Calculations on the aqueous half-reaction [MoO2F2(OH)]⁻ + H2O + e⁻ ⇌ [MoOF2(OH)3]²⁻ with ωB97M-V/C-PCM//B3LYP-D4 with no outer waters and a literature proton hydration energy (remark: the same calculation in ωB97M-V/SMD missed its lab check) yield a standard reduction potential vs SHE of -0.60 V.
Calculations on the redox pair [Fe(C2O4)(H2O)4]⁺/[Fe(C2O4)(H2O)4]⁰ (aqueous, n = 1) (ligand, in any protonation state: oxalate) with r2SCAN-D4/SMD//B3LYP-D4 with no outer waters and a literature proton hydration energy (remark: the same calculation in ωB97M-V/SMD missed its lab check; the method's mean absolute error on like measurements is 0.26 V) yield a standard reduction potential vs SHE of 0.36 V.
Calculations on the aqueous half-reaction [Cu(NH3)3(H2O)2]²⁺ + e⁻ ⇌ [Cu(NH3)3(H2O)]⁺ + H2O with PBE0-D3(BJ)/SMD//B3LYP-D4 with 12 explicit outer waters (remark: the method's mean absolute error on like measurements is 0.19 V) yield a standard reduction potential vs SHE of -0.05 V.
With ωB97M-V/SMD//B3LYP-D4 with 12 explicit outer waters, we obtain for the aqueous half-reaction [RuF2(OH)2(H2O)2] + H⁺ + e⁻ ⇌ [RuF2(OH)(H2O)3] (remark: the method's mean absolute error on like measurements is 0.19 V) a standard reduction potential vs SHE of 1.14 V.
Calculations on the aqueous half-reaction [CeO(H2O)6]²⁺ + e⁻ ⇌ [Ce(OH)2(H2O)5]⁺ with r2SCAN-D4/SMD//B3LYP-D4 with 12 explicit outer waters (remark: the method's mean absolute error on like measurements is 0.30 V; Ce's f orbital was held fixed, which can move it by several kJ/mol) yield a standard reduction potential vs SHE of 0.50 V.
Calculations on the aqueous half-reaction [Pt(OH)6]²⁻ + 2 H⁺ + 2 e⁻ ⇌ [Pt(OH)4]²⁻ + 2 H2O with DLPNO-CCSD(T)/CBS//B3LYP-D4 plus ωB97M-V/SMD solvation with no outer waters (remark: the same calculation in ωB97M-V/SMD missed its lab check; the method's mean absolute error on like measurements is 0.29 V) yield a standard reduction potential vs SHE of 0.82 V.
With ωB97M-V/SMD//B3LYP-D4 with 12 explicit outer waters plus a DLPNO-CCSD(T) correction found without them, we obtain for the aqueous half-reaction [Pt(OH)4(H2O)2] + 2 e⁻ ⇌ [Pt(OH)4]²⁻ + 2 H2O (remark: the method's mean absolute error on like measurements is 0.09 V) a standard reduction potential vs SHE of 0.35 V.
Calculations on the aqueous half-reaction [SeO2(OH)2] + 2 H⁺ + 2 e⁻ ⇌ [SeO(OH)2] + H2O with LC-ωPBE-D3(BJ)/SMD//B3LYP-D4 with no outer waters (remark: the same calculation in ωB97M-V/SMD missed its lab check; the method's mean absolute error on like measurements is 0.44 V) yield a standard reduction potential vs SHE of 1.19 V.
With r2SCAN-D4/SMD//B3LYP-D4 with no outer waters, we obtain for the aqueous half-reaction [SnF3(OH)3]²⁻ + 2 H⁺ + 2 e⁻ ⇌ [SnF3(OH)]²⁻ + 2 H2O (remark: the same calculation in ωB97M-V/SMD missed its lab check; the method's mean absolute error on like measurements is 0.26 V) a standard reduction potential vs SHE of -0.17 V.
Calculations on the aqueous half-reaction [MoCl2(OH)3(H2O)]⁻ + H⁺ + e⁻ ⇌ [MoCl2(OH)2(H2O)2]⁻ with LC-ωPBE-D3(BJ)/SMD//B3LYP-D4 with no outer waters (remark: the same calculation in ωB97M-V/SMD missed its lab check; the method's mean absolute error on like measurements is 0.44 V) yield a standard reduction potential vs SHE of -0.24 V.
Calculations on the aqueous half-reaction [VOCl2(OH)(H2O)2] + e⁻ ⇌ [VOCl2(OH)(H2O)]⁻ + H2O with r2SCAN-D4/SMD//B3LYP-D4 with no outer waters and a literature proton hydration energy (remark: the same calculation in ωB97M-V/SMD missed its lab check; the method's mean absolute error on like measurements is 0.26 V) yield a standard reduction potential vs SHE of 0.57 V.
Calculations on the aqueous half-reaction [MoO2(H2O)4]²⁺ + e⁻ ⇌ [MoO(OH)2(H2O)3]⁺ with PBE0-D3(BJ)/SMD//B3LYP-D4 with 12 explicit outer waters (remark: the method's mean absolute error on like measurements is 0.19 V) yield a standard reduction potential vs SHE of 0.41 V.
With r2SCAN-D4/SMD//B3LYP-D4 with 12 explicit outer waters, we obtain for the aqueous half-reaction [Cu(C2O4)2(H2O)]²⁻ + e⁻ ⇌ [Cu(C2O4)2]³⁻ + H2O (ligand, in any protonation state: oxalate) (remark: the method's mean absolute error on like measurements is 0.30 V) a standard reduction potential vs SHE of -0.69 V.
With PBE0-D3(BJ)/SMD//B3LYP-D4 with no outer waters, we obtain for the aqueous half-reaction [VO2(H2O)4]⁺ + H⁺ + e⁻ ⇌ [VO(OH)(H2O)4]⁺ (remark: the same calculation in ωB97M-V/SMD missed its lab check; the method's mean absolute error on like measurements is 0.38 V) a standard reduction potential vs SHE of 1.06 V.
Calculations on the redox pair [Fe(C3H2O4)(H2O)4]⁺/[Fe(C3H2O4)(H2O)4]⁰ (aqueous, n = 1) (ligand, in any protonation state: malonate) with r2SCAN-D4/SMD//B3LYP-D4 with no outer waters and a literature proton hydration energy (remark: the same calculation in ωB97M-V/SMD missed its lab check; the method's mean absolute error on like measurements is 0.26 V) yield a standard reduction potential vs SHE of 0.22 V.
Calculations on the aqueous half-reaction [MoOCl2(H2O)3] + H⁺ + e⁻ ⇌ [MoCl2(OH)(H2O)3] with ωB97M-V/C-PCM//B3LYP-D4 with no outer waters (remark: the same calculation in ωB97M-V/SMD missed its lab check) yield a standard reduction potential vs SHE of -0.05 V.
With r2SCAN-D4/SMD//B3LYP-D4 with no outer waters and a literature proton hydration energy, we obtain for the aqueous half-reaction [Cu(H2O)6]³⁺ + e⁻ ⇌ [Cu(H2O)6]²⁺ (remark: the same calculation in ωB97M-V/SMD missed its lab check; the method's mean absolute error on like measurements is 0.26 V) a standard reduction potential vs SHE of 2.65 V.
With ωB97M-V/C-PCM//B3LYP-D4 with no outer waters, we obtain for the electrode reaction [VOCl(OH)(H2O)3]⁺ + H⁺ + e⁻ ⇄ [VOCl(H2O)4]⁺ in aqueous media (remark: the same calculation in ωB97M-V/SMD missed its lab check) a standard reduction potential vs SHE of 1.68 V.
With ωB97M-V/SMD//B3LYP-D4 with no outer waters, we obtain for the aqueous half-reaction [Cu(OH)2(H2O)3] + H⁺ + e⁻ ⇌ [Cu(OH)(H2O)] + 3 H2O (remark: this method missed its lab check; the method's mean absolute error on like measurements is 0.49 V) a standard reduction potential vs SHE of 1.02 V.
With r2SCAN-D4/SMD//B3LYP-D4 with no outer waters and a literature proton hydration energy, we obtain for the aqueous half-reaction [Co(C4H4O6)(H2O)4]⁺ + e⁻ ⇌ [Co(C4H4O6)(H2O)3] + H2O (ligand, in any protonation state: L-tartrate) (remark: the same calculation in ωB97M-V/SMD missed its lab check; the method's mean absolute error on like measurements is 0.26 V) a standard reduction potential vs SHE of 0.95 V.
With ωB97M-V/SMD//B3LYP-D4 with 12 explicit outer waters plus a DLPNO-CCSD(T) correction found without them, we obtain for the aqueous half-reaction [Au(OH)2(H2O)2]⁺ + 2 H⁺ + 2 e⁻ ⇌ [Au(H2O)2]⁺ + 2 H2O (remark: the method's mean absolute error on like measurements is 0.09 V) a standard reduction potential vs SHE of 1.26 V.
With r2SCAN-D4/SMD//B3LYP-D4 with 12 explicit outer waters, we obtain for the aqueous half-reaction [Fe(C6H5N3)(H2O)5]³⁺ + e⁻ ⇌ [Fe(C6H5N3)(H2O)5]²⁺ (ligand, in any protonation state: benzotriazole) (remark: the method's mean absolute error on like measurements is 0.30 V) a standard reduction potential vs SHE of 0.41 V.
With PBE0-D3(BJ)/SMD//B3LYP-D4 with no outer waters and a literature proton hydration energy, we obtain for the aqueous half-reaction [Fe(C4H4O6)(H2O)4]⁺ + e⁻ ⇌ [Fe(C4H4O6)(H2O)3] + H2O (ligand, in any protonation state: L-tartrate) (remark: the same calculation in ωB97M-V/SMD missed its lab check; the method's mean absolute error on like measurements is 0.38 V) a standard reduction potential vs SHE of 0.82 V.
Calculations on the aqueous half-reaction [MoOF3(H2O)2] + e⁻ ⇌ [MoF3(OH)2(H2O)]⁻ with PBE0-D3(BJ)/SMD//B3LYP-D4 with 12 explicit outer waters (remark: the method's mean absolute error on like measurements is 0.19 V) yield a standard reduction potential vs SHE of -0.55 V.
Calculations on the electrode reaction [VOCl2(H2O)3]⁺ + H⁺ + e⁻ ⇄ [VCl2(OH)(H2O)3]⁺ in aqueous media with r2SCAN-D4/SMD//B3LYP-D4 with no outer waters (remark: the same calculation in ωB97M-V/SMD missed its lab check; the method's mean absolute error on like measurements is 0.26 V) yield a standard reduction potential vs SHE of 0.53 V.
With PBE0-D3(BJ)/SMD//B3LYP-D4 with no outer waters and a literature proton hydration energy, we obtain for the aqueous half-reaction [CeF(H2O)7]³⁺ + e⁻ ⇌ [CeF(H2O)7]²⁺ (remark: the same calculation in ωB97M-V/SMD missed its lab check; the method's mean absolute error on like measurements is 0.38 V) a standard reduction potential vs SHE of 2.20 V.
With ωB97M-V/SMD//B3LYP-D4 with 12 explicit outer waters, we obtain for the aqueous half-reaction [Co(NH3)3(H2O)3]³⁺ + e⁻ ⇌ [Co(NH3)3(H2O)3]²⁺ (remark: the method's mean absolute error on like measurements is 0.19 V; a species may have a lower form) a standard reduction potential vs SHE of 1.08 V.
With PBE0-D3(BJ)/SMD//B3LYP-D4 with no outer waters and a literature proton hydration energy, we obtain for the aqueous half-reaction [SnF4(H2O)2] + 2 e⁻ ⇌ [SnF4]²⁻ + 2 H2O (remark: the same calculation in ωB97M-V/SMD missed its lab check; the method's mean absolute error on like measurements is 0.38 V) a standard reduction potential vs SHE of -0.19 V.
Calculations on the aqueous half-reaction [Ru(C2H4NO2)(H2O)4]²⁺ + e⁻ ⇌ [Ru(C2H4NO2)(H2O)4]⁺ (ligand, in any protonation state: glycinate) with ωB97M-V/SMD//B3LYP-D4 with 12 explicit outer waters (remark: the method's mean absolute error on like measurements is 0.19 V) yield a standard reduction potential vs SHE of 0.21 V.
With ωB97M-V/SMD//B3LYP-D4 with 12 explicit outer waters, we obtain for the aqueous half-reaction [CeF5(H2O)2]⁻ + e⁻ ⇌ [CeF5(H2O)]²⁻ + H2O (remark: the method's mean absolute error on like measurements is 0.19 V) a standard reduction potential vs SHE of 0.67 V.
Calculations on the aqueous half-reaction [Cu(C2H7NO)2(H2O)2]²⁺ + e⁻ ⇌ [Cu(C2H7NO)2]⁺ + 2 H2O (ligand, in any protonation state: ethanolamine) with PBE0-D3(BJ)/SMD//B3LYP-D4 with no outer waters and a literature proton hydration energy (remark: the same calculation in ωB97M-V/SMD missed its lab check; the method's mean absolute error on like measurements is 0.38 V) yield a standard reduction potential vs SHE of 0.35 V.
Calculations on the 2-electron reduction of aqueous [SbF(OH)5]⁻ to [SbF(OH)3]⁻ with uptake of 2 H⁺ and loss of 2 H2O with ωB97M-V/SMD//B3LYP-D4 with no outer waters (remark: this method missed its lab check; the method's mean absolute error on like measurements is 0.49 V) yield a standard reduction potential vs SHE of 0.46 V.